DFT results

* Ca₂InMg (#225): DFT (r2SCAN) real part of the dielectric function at 633 nm -1.8, Im(ε) at 633 nm 23
* NiIn3Sn (C2/m): DFT (r2SCAN) real part of the dielectric function at 633 nm -19, Im(ε) at 633 nm 28